Computed values

Compound & Symmetry & Method & Formation enthalpy [eV atom⁻¹] & experiment \\
\hline
Bi$_2$In$_4$Se$_9$ & P-3c1 & HSE06 hybrid DFT & -0.48 & - \\
GeSb$_2$Te$_4$ & R3m & vdW-DF-cx & -0.10 & GeSb2Te4 (phase not stated): formation enthalpy -92 kJ/mol \\